Calculated properties

- Ru(0001)-(2×2) with 0.25 ML of O in hcp sites, surface Ru atom (bonded to O and 9 Ru, and to Cl of the adsorbate; 1.1 Å below the adsorbate-free surface's top heavy atom; one of 2 alike) beside intact adsorbed MoCl5, areal coverage of 0.99 per square nanometer: PBEsol ΔSCF on r2SCAN+rVV10 geometries (remark: its lab check passed, but had no case like this; at best metastable, as a reacted form is lower) binding energy E$_b$ of the ruthenium 3d5/2 level with respect to the Fermi energy after calibration to one experimental line 280.15 eV, E$_B$(Ru 3d5/2) − E$_B$(substrate Ru 3d5/2) 0.16 eV